Compound  System  Functional  Remark  +1/0 CTL referenced to the 4H-SiC VBM [eV]
interstitial C near the interfaces of SiO<sub>2</sub> on 4H-SiC(0001) and (000-1)  0.9 Å into amorphous SiO<sub>2</sub> from interface 2 (C face, (000-1), of 4H-SiC), bonded to 2 O + 1 Si at charge +1 and to 2 O + 2 Si at charge -2  TASK  one site in one model; one charge is only metastable; includes a wider rearrangement of the stack; the defect moves or rebonds away from this site; the same calculation in HSE06 missed its lab check  -0.37